We ran OFR2 on alpha-O4Sr2V (under biaxial strain of -1.5% in the (100) plane) and found that its magnetic moment per atom is 0.1 μB per atom.
When Mn3Sn2 in Pnma (under biaxial strain of -1.5% in the (001) plane) is calculated with HSE06 hybrid DFT, the magnetic moment per atom is 2.5 μB per atom.
When Al6LaMn in P4/mmm (collinear AFM, moments changing sign from one (100) plane to the next) is calculated with MS-B86bl, the magnetic moment per atom is 0.0 μB per atom.
When GeIr2Ru in Fm-3m is calculated with DFT (PBEsol), the magnetic moment per atom is 0.4 μB per atom.
We ran r2SCAN meta-GGA on Fe7Pd in Pmmm and found that its magnetic moment per atom is 2.5 μB per atom.
When Mn3FeGe2F12 in C2 (on the lattice of Mn3FeSn2F12) is calculated with SCAN+rVV10, the magnetic moment per atom is 1.1 μB per atom.
We ran DFT (PBEsol) on AgAl5Co2Ni2 in P2/m (in the unit cell of Co2Ni2CuAl5) and found that its magnetic moment per atom is 0.1 μB per atom.
When EuGa6Ni in P4/mmm is calculated with r2SCAN+SOC, the magnetic moment per atom is 0.9 μB per atom.
We ran HISS on PuAl3 in Pm-3m (remark: not the ground state) and found that its magnetic moment per atom is 1.2 μB per atom.
We ran r2SCAN meta-GGA on Ti2Co in I4/mmm (+2.4% uniaxial strain along [110], other dimensions held) and found that its magnetic moment per atom is 0.2 μB per atom.
When C12H12F4CuN2 in P-1 is calculated with rVV10, the magnetic moment per atom is 0.0 μB per atom.
When Sr2NiO3I in P4/nmm is calculated with AM05, the magnetic moment per atom is 0.1 μB per atom.
We ran MS0 on MoSe4Sn in Imm2 and found that its magnetic moment per atom is 0.3 μB per atom.
We ran r2SCAN meta-GGA on FeIn5Ni4 in P4/mmm (remark: doubtful) and found that its magnetic moment per atom is 0.3 μB per atom.
We ran TM on BiCu2F8Sr in P-1 and found that its magnetic moment per atom is 0.1 μB per atom.
When GdTe2 in P4/nmm ([001] axis strained uniaxially by +2%) is calculated with PBEsol+SOC, the magnetic moment per atom is 2.3 μB per atom.